Simulation summary

CaSb<sub>2</sub>ZrO<sub>6</sub> (R3)
functional: MACE-MPA-0 (machine-learned potential)
minimum optical phonon frequency ω<sub>min</sub> at the Γ point (imaginary modes negative): 55.96 1/cm

ZnTe, uniaxially strained by +0.8% along [111]
functional: r²SCAN
minimum optical phonon frequency ω<sub>min</sub> at the Γ point (imaginary modes negative): 173.4 1/cm
ε<sub>∞</sub> (isotropic average): 7.858
mean long-wavelength refractive index: 2.803
measured: unstrained ZnTe (F-43m): electronic permittivity 7.28 (300 K); unstrained ZnTe (zincblende, F-43m): refractive index 3.06 (single crystal, at 589 nm, 298 K)

GeSi<sub>6</sub>C (R3m), uniaxially strained by +1.6% along [1-100]
functional: PET-OMat-S (machine-learned potential)
minimum optical phonon frequency ω<sub>min</sub> at the Γ point (imaginary modes negative): 86.47 1/cm

Au<sub>4</sub>SnSiBi<sub>4</sub> (Pm), +0.75% equibiaxial strain in (001)
functional: PBEsol
minimum optical phonon frequency ω<sub>min</sub> at the Γ point (imaginary modes negative): 11.94 1/cm

BaHfSb<sub>2</sub>O<sub>8</sub> (C2/m)
functional: r²SCAN+D3(BJ)-ATM
minimum optical phonon frequency ω<sub>min</sub> at the Γ point (imaginary modes negative): -27.68 1/cm
ε<sub>∞</sub> (isotropic average): 3.369
mean long-wavelength refractive index: 1.835

TeO2 (Fdd2), +3% shear strain between [100] and [010]
functional: r²SCAN
minimum optical phonon frequency ω<sub>min</sub> at the Γ point (imaginary modes negative): 140.8 1/cm

Sn<sub>2</sub>SeTe (R-3m)
functional: r²SCAN
minimum optical phonon frequency ω<sub>min</sub> at the Γ point (imaginary modes negative): -53.65 1/cm

TiTaCo<sub>2</sub>Si<sub>2</sub> (Amm2)
functional: PET-OMat-S (machine-learned potential)
minimum optical phonon frequency ω<sub>min</sub> at the Γ point (imaginary modes negative): 104.7 1/cm

K<sub>3</sub>RbAu<sub>2</sub>Sb<sub>2</sub> (Pm)
functional: r²SCAN
minimum optical phonon frequency ω<sub>min</sub> at the Γ point (imaginary modes negative): 33.92 1/cm

SrCa<sub>2</sub>Au<sub>3</sub> (P4/mmm)
functional: PET-OMAD-S (machine-learned potential)
minimum optical phonon frequency ω<sub>min</sub> at the Γ point (imaginary modes negative): 46.10 1/cm

delafossite CuGaO<sub>2</sub> (R-3m)
functional: LDA
minimum optical phonon frequency ω<sub>min</sub> at the Γ point (imaginary modes negative): 135.2 1/cm
ε<sub>∞</sub> (isotropic average): 5.984
mean long-wavelength refractive index: 2.446
optical birefringence (extraordinary minus ordinary): -0.311

Zn2CdHgS3Se (Pm), -2.4% biaxial strain in the (001) plane
functional: PBEsol
minimum optical phonon frequency ω<sub>min</sub> at the Γ point (imaginary modes negative): 20.74 1/cm

SnSO (P2<sub>1</sub>2<sub>1</sub>2)
functional: LDA
minimum optical phonon frequency ω<sub>min</sub> at the Γ point (imaginary modes negative): 40.79 1/cm

InGaSe2I2 (Cm), -1.5% biaxial strain in the (010) plane
functional: r²SCAN+D3(BJ)
minimum optical phonon frequency ω<sub>min</sub> at the Γ point (imaginary modes negative): 29.91 1/cm

Sr<sub>6</sub>S<sub>5</sub>Se (C2/m), +1.5% equibiaxial strain in (001)
functional: MACE-MPA-0 (machine-learned potential)
minimum optical phonon frequency ω<sub>min</sub> at the Γ point (imaginary modes negative): 84.39 1/cm

AlN (R3m)
functional: PBEsol
minimum optical phonon frequency ω<sub>min</sub> at the Γ point (imaginary modes negative): 136.2 1/cm
κ<sub>l</sub>,avg (300 K): 203.3 W/(m K)
in-plane (⊥ c) lattice thermal conductivity at 300 K: 225.8 W/(m K)
c-axis lattice thermal conductivity at 300 K: 158.4 W/(m K)
directionally averaged lattice thermal conductivity at 300 K without isotope scattering: 203.6 W/(m K)
measured: AlN (2H, P63mc): thermal conductivity 2.85 W/(cm K), or 285 W/(m K); AlN (P63mc): thermal conductivity 170 W/(m K) (packaging ceramic)